Calculated properties

Q: What does rev-vdW-DF2 give for the band of the antisymmetric Si-O stretch of O bonded to Ru and two Si (one mode per cell) at the reacting site after the step O-Ru(C5H5)* + H2O → O-Ru(OH)* + CpH (earlier: RuCp2 binds at O-H and loses Cp as CpH) on α-cristobalite SiO2(101) with 4.9 single silanols per nm² (1.6 nm² cell) (remark: not checked against measurements; the product may have lower forms)?
A: The infrared intensity per cell for polarization perpendicular to the surface is 1.2 km/mol.

Q: What does r²SCAN+rVV10 give for the band of the rock of CH3 bonded to Si (mixed with the antisymmetric Si-C stretch of CH3 bonded to Si; the 3rd highest in wavenumber of 3 such; one mode per cell) at the reacting site after the step SiMe2(NMe2)2 → SiMe2(NMe2)* + NMe2* on bare monoclinic HfO2(-111) (1.3 nm² cell) (remark: not checked against measurements; the product may have lower forms)?
A: The infrared intensity per cell for polarization perpendicular to the surface is 0.1 km/mol.

Task: estimate the rev-vdW-DF2 result for the band of the Al-C stretch of CH3 bonded to Al (one mode per cell) at the reacting site before the step AlMe2* → AlMe* + Me* (earlier: AlMe3 monomer dissociates at its bond to Me) on adsorbate-free Ru(0001) (A$_{cell}$ = 1.0 nm²) (remark: not checked against measurements; one Me had left the Al atom beforehand, which the equation doesn't show; other bonds also changed, which the equation doesn't show).
Answer: infrared intensity per cell for polarization perpendicular to the surface 28 km/mol

Task: estimate the DFT (PBEsol) result for the band of the wag of NH2 bonded to Hf and Si (one mode per cell) at the reacting site after the step N-Hf(NH2)(NEtMe)2* + NH3 → N-Hf(NH2)2(NEtMe)* + HNEtMe (earlier: Hf(NEtMe)4 binds at N-H and loses NEtMe as HNEtMe, then NH3 replaces the grafted group's NEtMe with NH2, releasing HNEtMe) on β-Si3N4(0001) with 6.0 NH2 and 6.0 NH per nm² (1.5 nm² cell) (remark: not checked against measurements; the product may have lower forms).
Answer: infrared intensity per cell for polarization perpendicular to the surface 48 km/mol

Task: estimate the DFT (PBEsol) result for the band of the Si-O stretch of OH bonded to Si (mixed with the bend of OH bonded to Si; motion of the slab's own bonds; one mode per cell) at the reacting site after the step O-H* + Hf(NMe2)4 → O-Hf(NMe2)3* + HNMe2 on Si0.5Ge0.5(100), with OH on each dimer's Si and H on its Ge, on alternate sides of the row (1.2 nm² cell) (remark: not checked against measurements; one random arrangement of the alloy; the product may have lower forms; rough, from few k-points).
Answer: in-plane infrared intensity I$_{x}$ + I$_{y}$ per cell 29 km/mol

Q: What does rev-vdW-DF2 give for the band of the rock of SiH3 bonded to Si (mixed with the motion of the slab's own bonds; 2 modes per cell) at the reacting site after the step SiH4(g) → SiH3* + H* (at two bonded surface atoms (bare Si and bare Si)) on otherwise hydrogen-terminated Si(110) surface (A$_{cell}$ = 1.3 nm²) (remark: not checked against measurements; the product may have lower forms)?
A: The infrared intensity per cell for polarization perpendicular to the surface is 1.0 km/mol.

Task: estimate the r²SCAN+rVV10 result for the band of the Ga-O stretch of OH bonded to Ga (one mode per cell) at the reacting site before the step O-SiH3* + H2O → O-SiH2(OH)* + H2 (earlier: SiH3(NiPr2) binds at O-H and loses NiPr2 as HNiPr2) on a-InGaZnO$_{4}$ with 6.9 surface OH sites per nm² (A$_{cell}$ = 1.2 nm²) (remark: not checked against measurements; one small patch, and a learned potential made the glass).
Answer: infrared intensity per cell for polarization perpendicular to the surface 14 km/mol

Task: estimate the DFT (PBEsol) result for the band of the antisymmetric N-C stretch of CH3 bonded to N (mixed with the rock of CH3 bonded to N; one mode per cell) at the reacting site before the step NMe2* + H* → HNMe2 (earlier: HNMe2 dissociates at a bond to H) on adsorbate-free Mo(110) (A$_{cell}$ = 1.1 nm²) (remark: not checked against measurements).
Answer: infrared intensity per cell for polarization perpendicular to the surface 0.0 km/mol

Q: What does r²SCAN+rVV10 give for the band of the C-H stretch of CH bonded to two C (one mode per cell) at the reacting site after the step RuCp2 → Ru(C5H5)* + C5H5* on adsorbate-free Cu(111) (A$_{cell}$ = 0.9 nm²) (remark: not checked against measurements; the product may have lower forms)?
A: The infrared intensity per cell for polarization perpendicular to the surface is 0.0 km/mol.